First-principles data

A Si dangling bond (backed by two Si and one Ge, a model of the Pb1 centre) with added F near the interface of SiO2/Si0.75Ge0.25(001) strained to Si (depth in Si0.75Ge0.25 = 1.0 Å, relative to interface 1) was studied in DFT-HSE06 (remark: one site in one model; the site was built around H, so may be tight; a lower structure may be missing; not checked against measurements), where its Eb(F) at constant q = 0 (vs. free F atom, Eb > 0 means bound) equals 5.36 eV, its binding energy relative to an isolated F atom (positive if bound) with the Fermi level at the valence band maximum of Si0.75Ge0.25 equals 5.36 eV, its Eb vs. free F atom (EF = Ev + Eg/2 in Si0.75Ge0.25, > 0 if bound) equals 5.36 eV and its binding energy relative to an isolated F atom with the Fermi level at the conduction band minimum of Si0.75Ge0.25 (positive = bound) equals 5.23 eV. a Ge dangling bond (Ge_3≡Ge•) with added F near the GeO2/Ge(001) interface (1.5 angstroms inside the germanium from interface 2) was studied in DFT-r2SCAN (remark: one site in one model; the site was built around H, so may be tight; a lower structure may be missing; not checked against measurements), where its Eb(F) at constant q = 0 (vs. free F atom, Eb > 0 means bound) equals 4.72 eV, its dissociation energy to release a free F atom with the Fermi level at the VBM of Ge (positive if bound) equals 4.55 eV, its binding energy relative to an isolated F atom with the Fermi level at Ge midgap (positive = bound) equals 4.42 eV and its Eb vs. free F atom (EF = EC of Ge, positive if bound) equals 4.29 eV. C_O with added F near the a-HfO2/a-InGaZnO4 interface (6.1 Å into the a-InGaZnO4 from interface 1) was studied in DFT-HSE06 (remark: one site in one model; includes a wider rearrangement of the stack; an unsure charge correction; not checked against measurements), where its Eb(F) at constant q = +4 (vs. free F atom, Eb > 0 means bound) equals 1.25 eV, its Eb(F) at EF = EV of a-InGaZnO4 (vs. free F atom, Eb > 0 means bound) equals 1.68 eV, its energy gain on capture of a free F atom (positive if bound), Fermi level at the centre of the a-InGaZnO4 gap equals 3.00 eV and its E_bind of F (isolated-atom reference, positive = stable against loss of the atom), EF at the amorphous InGaZnO4 CBM equals 4.31 eV. Within DFT-r2SCAN, the Ge dangling bond backed by Si_2Ge, with added F, in the interface region of SiO2 on a strain-relaxed Si0.5Ge0.5(001) substrate (depth in Si0.5Ge0.5 = 1.4 Å, relative to interface 1) (remark: one site in one model; the site was built around H, so may be tight; a lower structure may be missing; not checked against measurements) is found to have an Eb(F) at constant q = 0 (vs. free F atom, Eb > 0 means bound) of 4.71 eV, a binding energy relative to an isolated F atom (positive if bound) with the Fermi level at the valence band maximum of Si0.5Ge0.5 of 4.71 eV, an Eb vs. free F atom (EF = Ev + Eg/2 in Si0.5Ge0.5, > 0 if bound) of 4.71 eV and a binding energy relative to an isolated F atom with the Fermi level at the conduction band minimum of Si0.5Ge0.5 (positive = bound) of 4.49 eV.